First-principles data

amorphous InGaZnO4 (cooled at 3 K/ps), O atom (bonded to 1 In and 2 Ga at 1.84 to 2.20 Å), defect-free, quenched sample 2 | HSE06 on r²SCAN geometries (remark: such values missed their lab check; a learned potential made the glass) | ¹⁷O QCC (C_Q): 4.92 MHz